DFT results

Li2Mg (#63) / DFT (PBE) / density: 1.031 g/cm³ / mean distance to the nearest neighbour: 2.939 Å / lattice constant a: 4.889 Å / lattice constant b: 10.22 Å / lattice constant c: 4.924 Å / mean distance from the Mg site to its 14 nearest neighbours: 3.186 Å
Pd6SiGe2 (#143), +1.6% biaxial strain in the (0001) plane / DFT (PBE) / density of states within about 0.2 eV of the Fermi level: 0.224 states/eV per atom / mean in-plane stress, positive in tension: 1.077 GPa
K2PdC2 (#164), -2.25% biaxial strain in the (10-10) plane, other dimensions held / DFT (PBEsol) / energy relative to the unstrained cell: 13.99 meV/atom / mean in-plane stress, positive in tension: -4.434 GPa
ordered W0.5Mo0.5SSe, sheet / DFT (PBE) / ionization potential: 5.48 eV
LaYRu4As4 (#12) / DFT (PBE) / density: 8.425 g/cm³ / mean distance to the nearest neighbour: 2.593 Å / lattice constant a: 11.19 Å / lattice constant b: 4.209 Å / lattice constant c: 8.416 Å / β of the conventional cell: 112.2 °
LaAlTa2O8 (#5), -1% biaxial strain in the (100) plane / HSE06 hybrid DFT / calculated smallest direct gap: 4.998 eV
TiTaSiGe (Pmm2) / PET-OMat-S (machine-learned potential) / volume: 16.2 Å³ per atom
Ag2MnSnS4 (#121) / DFT (PBE) / volume: 24.4 Å³ per atom